With PBEsol+DMFT, we obtain for Zn$_{4}$CoSc$_{5}$ [P4/mmm, no. 123] a maximum dynamically screened moment of a d shell in the paramagnetic state of 0.359 μ_B and a maximum instantaneous local moment of a d shell of 1.485 μ_B.
With PBEsol+DMFT, we obtain for a neutral vacancy on the La sublattice (V$_{La}$) in RhLaAsO [P4/nmm, no. 129] (32-atom cell) a maximum dynamically screened moment of a d shell in the paramagnetic state of 0.107 μ_B and a maximum instantaneous local moment of a d shell of 1.223 μ_B.
Calculations on Nb substituting for Ta (Nb$_{Ta}$) in FeRuTaSc [F$\bar{4}$3m, no. 216] (1 in 8) with PBEsol+DMFT yield a maximum dynamically screened moment of a d shell in the paramagnetic state of 0.169 μ_B and a maximum instantaneous local moment of a d shell of 1.739 μ_B.
With PBEsol+DMFT, we obtain for Ga$_{6}$Pd$_{5}$NiHf$_{6}$ [P$\bar{6}$, no. 174] (close pair) a maximum dynamically screened moment of a d shell in the paramagnetic state of 0.029 μ_B and a maximum instantaneous local moment of a d shell of 1.058 μ_B.
With PBEsol+DMFT, we obtain for As substituting for Si (As$_{Si}$) in Fe$_{5}$Si [P4/mmm, no. 123] (1 in 4) a maximum dynamically screened moment of a d shell in the paramagnetic state of 2.093 μ_B and a maximum instantaneous local moment of a d shell of 2.479 μ_B.
Calculations on Fe$_{7}$B$_{3}$ [P6$_{3}$mc, no. 186] with PBEsol+DMFT yield a maximum dynamically screened moment of a d shell in the paramagnetic state of 1.089 μ_B and a maximum instantaneous local moment of a d shell of 2.051 μ_B.
With PBEsol+DMFT, we obtain for Bi substituting for Co (Bi$_{Co}$) (site 1 of 2) in tavorite-type CoLiSO$_{4}$F (1 in 4) a maximum dynamically screened moment of a d shell in the paramagnetic state of 2.931 μ_B and a maximum instantaneous local moment of a d shell of 2.944 μ_B.
Calculations on a (110) slab of Al$_{3}$IrFe$_{2}$ [P4/mmm, no. 123] (6.2 Å film) with PBEsol+DMFT yield a maximum dynamically screened moment of a d shell in the paramagnetic state of 1.496 μ_B, a maximum instantaneous local moment of a d shell of 2.128 μ_B and a quasiparticle mass enhancement of 2.676.
Calculations on a substitutional Pd dopant (Pd$_{Ge}$) (site 2 of 2) in 4H-germanium (1 in 32) with PBEsol+DMFT yield a maximum dynamically screened moment of a d shell in the paramagnetic state of 0.011 μ_B and a maximum instantaneous local moment of a d shell of 0.658 μ_B.
With PBEsol+DMFT, we obtain for CoMn$_{3}$Si$_{4}$ [R3, no. 146] a maximum dynamically screened moment of a d shell in the paramagnetic state of 0.643 μ_B and a maximum instantaneous local moment of a d shell of 1.966 μ_B.
Calculations on Co substituting for Fe (Co$_{Fe}$) (site 2 of 3) in NiFe$_{5}$Hf$_{6}$ [C2/m, no. 12] (1 in 10) with PBEsol+DMFT yield a maximum dynamically screened moment of a d shell in the paramagnetic state of 0.495 μ_B and a maximum instantaneous local moment of a d shell of 1.698 μ_B.
Calculations on 1T-VS2 [P-3m1] with PBEsol+DMFT yield a maximum dynamically screened moment of a d shell in the paramagnetic state of 0.451 μ_B and a maximum instantaneous local moment of a d shell of 1.843 μ_B.